| compound | system | theory | remark | result |
|---|---|---|---|---|
| CO adsorbed on the clean m-HfO2(-111) surface | coverage 0.76 × 10¹⁴ cm⁻², molecular state | r2SCAN+rVV10 | - | adsorbate net charge from Bader analysis 0.00 e; ΔE_vac on adsorption -0.19 eV |
| CoCp2 adsorbed on β-Si3N4(0001) with 6.0 F and 6.0 NH per nm² | coverage 0.67 × 10¹⁴ cm⁻², molecular state | r2SCAN+rVV10 | - | adsorbate net charge from Bader analysis 0.04 e; ΔE_vac on adsorption -0.16 eV; unsigned net spin moment of the adsorbate by Hirshfeld population analysis 0.99 μB |
| SiH3SiH2 on N(CH3)2/Mo(110) at a precoverage of 4.5 N(CH3)2/nm² | periodic surface cell of 1.12 square nanometres | rev-vdW-DF2 | the layer rearranges into a higher form than its reference, and a lower one may exist; an adsorbed state may be short-lived | q_ads (Bader) -0.59 e; ΔΦ_ads 0.36 eV; harmonic ν_max of the adsorbate 2119 cm⁻¹ |
| NHN/Ir(111) adsorption system | - | rev-vdW-DF2 | - | q_ads (Bader) -0.31 e; adsorption-induced work function change at a coverage of one adsorbate per 1.03 nm² -0.50 eV; harmonic ν_max of the adsorbate 3264 cm⁻¹ |
| BCl3 adsorbed on Ru(0001), with a full layer of H in fcc hollows | coverage 0.99 per nm², intact | r2SCAN+rVV10 | - | adsorbate net charge from Bader analysis -0.01 e; change in work function on adsorption (ΔΦ) -0.08 eV |
| CH4 adsorbed on an α-cristobalite SiO2(101) slab carrying 4.9 F per nm² | coverage 0.61 × 10¹⁴ cm⁻², molecular state | r2SCAN+rVV10 | - | adsorbate net charge from Bader analysis 0.01 e; ΔE_vac on adsorption -0.05 eV |
| SrCp2 adsorbed on bare Cu(111) | coverage 1.14 × 10¹⁴ cm⁻², molecular state | r2SCAN+rVV10 | - | adsorbate net charge from Bader analysis 0.19 e; change in work function on adsorption (ΔΦ) -0.26 eV |
| SiMeCl3 adsorbed on hydroxylated α-Al2O3(0001), with 15.3 bridging OH per nm² | coverage 0.73 × 10¹⁴ cm⁻², molecular state | r2SCAN+rVV10 | - | adsorbate net charge from Bader analysis 0.01 e; ΔE_vac on adsorption 0.21 eV |
| BCl3/O-terminated TiN(111), the O filling every site of the would-be next N layer | coverage 1.08 × 10¹⁴ cm⁻², molecular state | r2SCAN+rVV10 | an idealized termination | adsorbate net charge from Bader analysis 0.01 e; change in work function on adsorption (ΔΦ) 0.01 eV |
| CHCHCCH/Rh(111) adsorption system | - | rev-vdW-DF2 | - | q_ads (Bader) -0.47 e; adsorption-induced work function change at a coverage of one adsorbate per 1.01 nm² -0.59 eV; harmonic ν_max of the adsorbate 3013 cm⁻¹ |
| dicobalt hexacarbonyl tert-butylacetylene adsorbed on a free monolayer of WSe2 | coverage 0.66 × 10¹⁴ cm⁻², molecular state | r2SCAN+rVV10 | - | adsorbate net charge from Bader analysis -0.06 e; ΔE_vac on adsorption 0.17 eV |